First-principles data

Compound	Space group	Case	Method	Cleavage energy [J/m²]
GeSb2Te4	No. 160	isolated sheet, 1-layer-thick film	vdW-DF-cx	0.44
2H-WS2	No. 194	isolated sheet, 3 layers thick	rev-vdW-DF2	0.39
Sb2SeTe2	No. 160	isolated sheet, 1-layer-thick film	PET-OMAD-S+D3(BJ) (machine-learned potential)	0.79
MoSeTe	R3m	sheet, 1 layer	PBE+D3(BJ)	0.60